DFT results

Task: estimate the r²SCAN result for Y2PtSi (Amm2).
Answer: absorptive part of the interband relative permittivity at 3 eV 8.0 and absorptive part of the interband relative permittivity at 5 eV 9.4

Q: What does r²SCAN give for Ag2 In2 La3 (C2/m, monoclinic)?
A: The absorptive part of the interband relative permittivity at 3 eV is 6.5 and the absorptive part of the interband relative permittivity at 5 eV is 7.4.

Q: What does r²SCAN give for Ge1 Mn1 Pu1 (P6$_{3}$/mmc, hexagonal)?
A: The absorptive part of the interband relative permittivity at 0.5 eV is 12, the absorptive part of the interband relative permittivity at 0.75 eV is 18, the absorptive part of the interband relative permittivity at 1 eV is 33, the absorptive part of the interband relative permittivity at 1.25 eV is 33, the absorptive part of the interband relative permittivity at 1.5 eV is 22 and the absorptive part of the interband relative permittivity at 2 eV is 19.

Task: estimate the r²SCAN result for Nb1 Ti2 Zn2 (P$\bar{1}$, triclinic).
Answer: absorptive part of the interband relative permittivity at 0.5 eV 82, absorptive part of the interband relative permittivity at 0.75 eV 55, absorptive part of the interband relative permittivity at 1 eV 41, absorptive part of the interband relative permittivity at 1.25 eV 35, absorptive part of the interband relative permittivity at 1.5 eV 29 and absorptive part of the interband relative permittivity at 2 eV 24

Q: What does r²SCAN give for L10 CoPd?
A: The absorptive part of the interband relative permittivity at 3 eV is 12 and the absorptive part of the interband relative permittivity at 5 eV is 5.5.

Task: estimate the r²SCAN result for La2 Ni1 Pt3 Sn4 (P$\bar{4}$m2, tetragonal).
Answer: absorptive part of the interband relative permittivity at 0.5 eV 65, absorptive part of the interband relative permittivity at 0.75 eV 32, absorptive part of the interband relative permittivity at 1 eV 24, absorptive part of the interband relative permittivity at 1.25 eV 21, absorptive part of the interband relative permittivity at 1.5 eV 17 and absorptive part of the interband relative permittivity at 2 eV 15

Task: estimate the r²SCAN result for Mn6 Ni1 Rh1 (P4/mmm, tetragonal).
Answer: absorptive part of the interband relative permittivity at 0.5 eV 24, absorptive part of the interband relative permittivity at 0.75 eV 20, absorptive part of the interband relative permittivity at 1 eV 22, absorptive part of the interband relative permittivity at 1.25 eV 30, absorptive part of the interband relative permittivity at 1.5 eV 35 and absorptive part of the interband relative permittivity at 2 eV 34

Task: estimate the r²SCAN result for Al1 Ge1 Sr1 Zn2 (Imm2, orthorhombic).
Answer: absorptive part of the interband relative permittivity at 3 eV 18 and absorptive part of the interband relative permittivity at 5 eV 6.4

Q: What does r²SCAN give for copper(I) arsenide (Cu$_{3}$As) (Pmmn, orthorhombic)?
A: The absorptive part of the interband relative permittivity at 0.5 eV is 49, the absorptive part of the interband relative permittivity at 0.75 eV is 38, the absorptive part of the interband relative permittivity at 1 eV is 45, the absorptive part of the interband relative permittivity at 1.25 eV is 43, the absorptive part of the interband relative permittivity at 1.5 eV is 34 and the absorptive part of the interband relative permittivity at 2 eV is 30.

Task: estimate the r²SCAN result for N1 P1 Se2 Y4 (P2/m, monoclinic).
Answer: absorptive part of the interband relative permittivity at 0.5 eV 22, absorptive part of the interband relative permittivity at 0.75 eV 15, absorptive part of the interband relative permittivity at 1 eV 7.3, absorptive part of the interband relative permittivity at 1.25 eV 7.0, absorptive part of the interband relative permittivity at 1.5 eV 6.6 and absorptive part of the interband relative permittivity at 2 eV 3.2

Task: estimate the r²SCAN result for Ge6 Nb4 Ru7 (Im$\bar{3}$m, cubic).
Answer: absorptive part of the interband relative permittivity at 0.5 eV 31, absorptive part of the interband relative permittivity at 0.75 eV 44, absorptive part of the interband relative permittivity at 1 eV 30, absorptive part of the interband relative permittivity at 1.25 eV 34, absorptive part of the interband relative permittivity at 1.5 eV 39 and absorptive part of the interband relative permittivity at 2 eV 38

Task: estimate the r²SCAN result for Hf2TaRh5 (Pbam).
Answer: absorptive part of the interband relative permittivity at 0.5 eV 66, absorptive part of the interband relative permittivity at 0.75 eV 56, absorptive part of the interband relative permittivity at 1 eV 38, absorptive part of the interband relative permittivity at 1.25 eV 31, absorptive part of the interband relative permittivity at 1.5 eV 26 and absorptive part of the interband relative permittivity at 2 eV 23

Task: estimate the r²SCAN result for Ag7 Au2 Pt2 (C2/m, monoclinic).
Answer: absorptive part of the interband relative permittivity at 0.5 eV 68, absorptive part of the interband relative permittivity at 0.75 eV 54, absorptive part of the interband relative permittivity at 1 eV 34, absorptive part of the interband relative permittivity at 1.25 eV 26, absorptive part of the interband relative permittivity at 1.5 eV 20 and absorptive part of the interband relative permittivity at 2 eV 15

Task: estimate the r²SCAN result for BaCa2Au9 (R-3m).
Answer: absorptive part of the interband relative permittivity at 3 eV 6.3 and absorptive part of the interband relative permittivity at 5 eV 5.3

Task: estimate the r²SCAN result for Sc2In3 (Fdd2).
Answer: absorptive part of the interband relative permittivity at 3 eV 13 and absorptive part of the interband relative permittivity at 5 eV 10

Task: estimate the r²SCAN result for In1 La2 Zn6 (P$\bar{3}$m1, trigonal).
Answer: absorptive part of the interband relative permittivity at 3 eV 12 and absorptive part of the interband relative permittivity at 5 eV 6.0

Task: estimate the r²SCAN result for Ca3Zn3Ga8 (Immm).
Answer: absorptive part of the interband relative permittivity at 3 eV 19 and absorptive part of the interband relative permittivity at 5 eV 5.1

Task: estimate the r²SCAN result for C2 Hf4 Ni1 (Cmcm, orthorhombic).
Answer: absorptive part of the interband relative permittivity at 0.5 eV 36, absorptive part of the interband relative permittivity at 0.75 eV 39, absorptive part of the interband relative permittivity at 1 eV 27, absorptive part of the interband relative permittivity at 1.25 eV 25, absorptive part of the interband relative permittivity at 1.5 eV 22 and absorptive part of the interband relative permittivity at 2 eV 14

Q: What does r²SCAN give for Ge2 Ni1 Rh1 Y1 (P4/nmm, tetragonal)?
A: The absorptive part of the interband relative permittivity at 3 eV is 10 and the absorptive part of the interband relative permittivity at 5 eV is 8.8.

Task: estimate the r²SCAN result for La3YAg2 (Pmc21).
Answer: absorptive part of the interband relative permittivity at 0.5 eV 60, absorptive part of the interband relative permittivity at 0.75 eV 46, absorptive part of the interband relative permittivity at 1 eV 39, absorptive part of the interband relative permittivity at 1.25 eV 37, absorptive part of the interband relative permittivity at 1.5 eV 29 and absorptive part of the interband relative permittivity at 2 eV 19

Q: What does r²SCAN give for Ga2 Sn1 Zn3 (C2/m, monoclinic)?
A: The absorptive part of the interband relative permittivity at 0.5 eV is 195, the absorptive part of the interband relative permittivity at 0.75 eV is 115, the absorptive part of the interband relative permittivity at 1 eV is 73, the absorptive part of the interband relative permittivity at 1.25 eV is 50, the absorptive part of the interband relative permittivity at 1.5 eV is 42 and the absorptive part of the interband relative permittivity at 2 eV is 26.

Q: What does r²SCAN give for Ni6ZnGa5 (Cmmm)?
A: The absorptive part of the interband relative permittivity at 3 eV is 7.5 and the absorptive part of the interband relative permittivity at 5 eV is 7.2.

Q: What does r²SCAN give for Al1 Ni6 Pd1 (P4/mmm, tetragonal)?
A: The absorptive part of the interband relative permittivity at 3 eV is 9.6 and the absorptive part of the interband relative permittivity at 5 eV is 5.7.

Task: estimate the r2SCAN+rVV10 result for H3 Hg2 S2 (P1, triclinic).
Answer: absorptive part of the interband relative permittivity at 3 eV 4.7 and absorptive part of the interband relative permittivity at 5 eV 4.9